DFT results

formula; case; functional; remark; result
amorphous SiO₂ with 4.1 OH/nm²; "reaction O-H* + Ru(EtCp)2 → O-Ru(EtCp)* + EtCpH (Ru(EtCp)2 = bis(ethylcyclopentadienyl)ruthenium) at a full inhibitor layer of acetylacetone (enol) (bound by Hacac → C5H7O2* + H*; 0.7 per nm²), 1.45 nm² slab cell, gas phase at 10 Pa"; transition-state theory on ωB97M-V//r2SCAN+rVV10; "not checked against measurements; one patch of a glass that a learned potential made; the slab has a lower form; with estimated vibrations"; "log10 of the net rate per site in s⁻¹, ignoring competing reactions (250 °C) -15.2; log10 of the net rate per site in s⁻¹, ignoring competing reactions (350 °C) -13.2"
clean (111) facet of Cu; "reaction Ru(EtCp)2 → Ru(EtCp)* + EtCp* (Ru(EtCp)2 = bis(ethylcyclopentadienyl)ruthenium) at a full inhibitor layer of imidazole (bound by imidazole → C3H3N2* + ½ H2; 6.1 per nm²), 1.48 nm² slab cell, gas phase at 10 Pa"; transition-state theory on rev-vdW-DF2//r2SCAN+rVV10; "not checked against measurements; a surface atom is drawn up, over an unknown barrier; from a constrained structure, not a true saddle; the final products' energy is unknown; with estimated vibrations"; "log10 of the net rate per site in s⁻¹, ignoring competing reactions (150 °C) -46.1; log10 of the net rate per site in s⁻¹, ignoring competing reactions (250 °C) -37.4; log10 of the net rate per site in s⁻¹, ignoring competing reactions (350 °C) -31.4"